Q: What does DFT (PBE) give for the (101) surface of TiMo5 (space group P4/mmm) (9.0 Å film)?
A: The electron work function is 3.7 eV.

Task: estimate the DFT (PBE) result for Ru2LaSi2 (100) (space group I4/mmm) (film thickness 8.4 Å).
Answer: electron work function 4.3 eV

Q: What does DFT (PBEsol) give for the (001) surface of B20 NiSi (space group P213) (9.0 Å film)?
A: The electron work function is 4.9 eV.
Measurements on NiSi (Pnma) find a work function of 4.7 eV.

Q: What does DFT (PBEsol) give for a (001) surface slab of tungsten disilicide (thickness ~12 Å, Ge replacing the outermost Si atoms)?
A: The electron work function is 4.5 eV.

Task: estimate the DFT (PBEsol) result for AlCuNi (11-20) (space group P3m1) (film thickness 6.7 Å).
Answer: electron work function 4.5 eV

Task: estimate the DFT-LDA result for ditungsten boride (101) (space group I4/mcm) (film thickness 5.4 Å).
Answer: electron work function 4.3 eV

Task: estimate the DFT (PBEsol) result for the (100) surface of TiTaGe2Si2 (space group C2) (6.4 Å film).
Answer: electron work function 4.3 eV

Q: What does DFT-LDA give for Al3CuNi (11-20) (space group P3m1) (film thickness 4.1 Å)?
A: The electron work function is 4.8 eV.

Task: estimate the r2SCAN+rVV10 result for rock-salt tantalum carbide (110) (space group Fm-3m) (film thickness 15.7 Å).
Answer: electron work function 4.1 eV
In the lab, TaC (Fm-3m) shows a work function of 3.8 eV.

Q: What does DFT (PBEsol) give for AlZnMn2 (110) (space group P4/mmm) (film thickness 5.7 Å)?
A: The electron work function is 4.4 eV.

Task: estimate the r2SCAN meta-GGA result for delta′-niobium nitride (10-10) (space group P63/mmc) (film thickness 7.7 Å).
Answer: electron work function 3.6 eV
Experimentally, NbN (phase not stated) has a work function of 3.92 eV.

Task: estimate the DFT (PBEsol) result for Ti3CN2 (100) (space group C2/m) (film thickness 9.0 Å).
Answer: electron work function 3.7 eV